r2SCAN+rVV10 run on Sm(IO3)3·2H2O (P-1, triclinic) finished: number of electrons in occupied 5d states per Sm atom = 1.1, normalized first moment of the occupied Sm 5d projected density of states about the VBM = -3.21 eV, number of electrons in occupied 1s states per H atom = 0.4, normalized first moment of the occupied H 1s projected density of states about the VBM = -6.51 eV, number of electrons in occupied 5p states per I atom = 2.2, normalized first moment of the occupied I 5p projected density of states about the VBM = -4.88 eV
r2SCAN+U run on Fe2Ti3V(PO4)6 (P1) finished: shortest P–O bond length = 1.50 angstrom, shortest Ti–O bond length = 1.86 angstrom, shortest V–O bond length = 1.94 angstrom, shortest Fe–O bond length = 2.12 angstrom
DFT-r2SCAN run on Zn2Rh5NbY2 (P4/mbm, tetragonal) finished: small-sphere absorption in water over the 400–700 nm range = 15 μm²/μm³, small-sphere absorption in water over the 700–1350 nm range = 4.0 μm²/μm³
DFT-r2SCAN run on AuSmGe (P63mc, hexagonal) finished: Sm 5d partial density of states at the Fermi level per eV per Sm atom = 0.42, Au 5d partial density of states at the Fermi level per eV per Au atom = 0.032, Ge 4s partial density of states at the Fermi level per eV per Ge atom = 0.008, Ge 4p partial density of states at the Fermi level per eV per Ge atom = 0.090
DFT-r2SCAN run on SnCu5 (C2/m, monoclinic) finished: free-carrier plasma frequency = 7.90 eV, r.m.s. Fermi speed = 10.5 ×10⁵ m/s, ρ0λ product = 8.48 ×10⁻¹⁶ Ω m², min. plasma freq. = 7.47 eV, ħω_p (max) = 8.22 eV, resistivity–mean free path product along the best axis = 8.19 ×10⁻¹⁶ Ω m²
DFT-HSE06 run on mercury selenide (HgSe) (Pnma, orthorhombic) finished: calculated bandgap = 0.79 eV; vs expt.: HgSe (F-43m): band gap 0.0 eV (zero-gap material)
r2SCAN+rVV10 run on MnBi4Te7 (C2/m, monoclinic) finished: electron DOS effective mass = 1.0 m₀, effective density of states in the conduction band at room temperature = 2.6e+19 per cm³, energy difference from the first conduction band to the next with the same spin = 0.00 eV, mh* = 1.1 m₀, m*_DOS,h = 3.4 m₀, Nv at room temperature = 1.6e+20 per cm³
DFT-r2SCAN run on OsNaK3O6 (R-3c, rhombohedral) finished: electron eff. mass (ab plane) = 46 m₀, effective electron mass in the c direction = 1.4 m₀